Computed values

With r²SCAN, we obtain for Hf3ZrN2 [P-3m1, trigonal] a 5d-projected local density of states at the Fermi level per eV per hafnium atom of 0.91, a 4d-projected local density of states at the Fermi level per eV per zirconium atom of 0.86 and a 2p-projected local density of states at the Fermi level per eV per nitrogen atom of 0.13. Calculations on CaLaRh4In2 [P-6m2, hexagonal] with r²SCAN yield a 3d-projected local density of states at the Fermi level per eV per calcium atom of 0.20, a 5d-projected local density of states at the Fermi level per eV per lanthanum atom of 0.34, a 4f-projected local density of states at the Fermi level per eV per lanthanum atom of 0.050, a 4d-projected local density of states at the Fermi level per eV per rhodium atom of 0.55, a 5s-projected local density of states at the Fermi level per eV per indium atom of 0.077 and a 5p-projected local density of states at the Fermi level per eV per indium atom of 0.31. Calculations on Li3DyP2 [P-3m1, trigonal] with r²SCAN shifted to the HSE06 gap yield a static index of refraction (electronic only) of 3.14, an electronic dielectric constant of 9.88, a 589 nm refractive index of 4.02, a double refraction at long wavelengths of 0.009, an optical birefringence at 589 nm of 0.143 and a lowest photon energy with direct absorption coefficient α_dir ≥ 1 μm⁻¹ of 1.76 eV. With r²SCAN, we obtain for AgBi3O6 [P2_1/c, monoclinic] a formation energy from the elements of -0.98 eV/atom. Calculations on ScPt3Si2 [C2/m] with r²SCAN yield a Sc 3d electron count per atom (filled states) of 1.8, a Sc 3d-band center vs. E_F (occupied states) of -2.59 eV, a Pt 5d electron count per atom (filled states) of 9.0, a Pt 5d-band center vs. E_F (occupied states) of -4.42 eV, a Si 3p electron count per atom (filled states) of 3.0 and a Si 3p-band center vs. E_F (occupied states) of -4.72 eV. With r²SCAN+U, we obtain for BaCoSbO5 [C2/c, monoclinic] a Co-projected spin moment magnitude from a calculation with spin-orbit coupling of 2.84 Bohr magnetons. With r²SCAN, we obtain for Y6PdSe3S2 [C2/m, monoclinic] an unscreened Drude ħω_p of 2.60 eV, a minimum unscreened plasma energy over polarizations of 1.97 eV, a lowest volume plasmon energy E_p of 16.56 eV, a −ε′/ε″ (633 nm) of 0.71, a solar absorptivity of the opaque material of 47 % and a daylight transmission at 10 nm thickness of 61 %. Calculations on FeAlO4 [I4_1md, tetragonal] with r²SCAN+U yield a fractional change in magnetic moment per fractional change in volume of 1.40 and a bulk modulus of 179 GPa. With r²SCAN, we obtain for Mg2Au5Ge [Cmmm, orthorhombic] a ρλ along the worst axis of 14.6 ×10⁻¹⁶ Ω m². With r²SCAN, we obtain for La7Ru2Ag2 [Cmmm, orthorhombic] a 5d-projected local density of states at the Fermi level per eV per lanthanum atom of 1.07, a 4f-projected local density of states at the Fermi level per eV per lanthanum atom of 0.096, a 4d-projected local density of states at the Fermi level per eV per ruthenium atom of 0.28 and a 4d-projected local density of states at the Fermi level per eV per silver atom of 0.060. Calculations on Al2CrS4 [Imma, orthorhombic] with HSE06 yield a calculated direct gap E_g^dir of 0.64 eV. Calculations on YIrGa2 [Cmcm, orthorhombic] with r²SCAN yield an interband ε_2 at 0.5 eV of 32, an interband ε_2 at 0.75 eV of 28, an interband ε_2 at 1 eV of 25, an interband ε_2 at 1.25 eV of 25, an interband ε_2 at 1.5 eV of 19 and an interband ε_2 at 2 eV of 20. With r²SCAN+SOC, we obtain for RaBiBS4 [C2/m, monoclinic] a valence-band spin-splitting energy of 0.00 meV, a spin-splitting parameter α of the valence band of 0.00 eV Å, a spin splitting Δ_CB of 0.00 meV and a CB spin-splitting coefficient α of 0.00 eV Å. With r²SCAN, we obtain for CaAg2IrF8 [P2/m] a formation energy from the elements of -2.12 eV/atom. With r²SCAN, we obtain for Y5Ir4Zn [P4/mmm, tetragonal] a largest sphere-integrated spin magnetic moment of 0.23 Bohr magnetons. Calculations on Ba2Ga2Al [C2/m, monoclinic] with r²SCAN yield a Drude plasma frequency of 1.79 eV, an rms band velocity at the Fermi level of 2.89 ×10⁵ m/s, a λ × ρ_0 of 47.4 ×10⁻¹⁶ Ω m², a smallest intraband plasma frequency of 1.58 eV, a Drude plasma energy (maximum over directions) of 2.11 eV and an electrical resistivity times electron mean free path (ρ·λ) for transport along the best axis of 37.5 ×10⁻¹⁶ Ω m².